Formula, System, Method, Remark, Stable charge state (EF at VBM of orthorhombic Hf0.5Zr0.5O2) [e], Thermodynamically stable charge state at EF = E_CBM of orthorhombic Hf0.5Zr0.5O2 [e]
an O vacancy near the interface of orthorhombic Hf0.5Zr0.5O2(100) on amorphous SiO2, 1.9 Å into the amorphous SiO2 from interface 1, HISS, one site in one model; shallow levels aren't counted; the defect moves or rebonds away from this site; a nearby site is lower; a lower state of another sort isn't counted, 2, 0.00